First-principles data

AcPtBi (F-43m, #216); r2SCAN+rVV10; V/N: 29.7 Å3/atom